{"compound": "Ga2AlP3", "space_group": "C2221", "method": "DFT-PBE", "configurational energy (C222 ordering taken as zero) [meV per atom]": 0.000}